Compound, Symmetry, System, Theory, Result
tetragonal Cu3AuMg4, P4/mmm, -, HSE06 hybrid DFT, density of states within about 0.2 eV of the Fermi level 0.248 states/eV per atom
monoclinic HgCu2GeS2Te2, C2, -, r2SCAN meta-GGA, lattice constant a 12.53 Å; lattice constant b 5.838 Å; lattice constant c 5.847 Å; density 6.225 g/cm³; mean distance to the nearest neighbour 2.405 Å; β of the conventional cell 116.1 °
orthorhombic In5NP3As, Imm2, -1% uniaxial deformation along [100], r2SCAN meta-GGA, "energy relative to the unstrained cell 0.726 meV/atom; uniaxial stress, positive in tension -0.979 GPa"
orthorhombic N2O (dinitrogen oxide), Pnma, at 1 gigapascals, HSE06+D3, lowest optical phonon at the zone centre (negative if imaginary) 14.93 cm⁻¹
tetragonal HgAg2GeS4, I-4, -, MACE-MPA-0 (machine-learned potential), elastic constant C44 21.46 GPa; Poisson's ratio (Hill average) 0.372; longitudinal speed of sound in a polycrystal 3.572 km/s; transverse speed of sound in a polycrystal 1.613 km/s; elastic Debye temperature 187.9 K
monoclinic ordered Ge0.875Si0.125, Cm, strained +2.25% in shear between [100] and [010], Tersoff (force field), energy relative to the unstrained cell 1.746 meV/atom; shear stress 1.114 GPa
trigonal TaHfSi2C4, P3m1, -, r2SCAN+rVV10, density of states within about 0.2 eV of the Fermi level 0.363 states/eV per atom
rhombohedral ordered Mg0.2Cd0.8Te, R3m, +2.25% uniaxial deformation along [1-100], HSE06 hybrid DFT, theoretical band gap 1.6 eV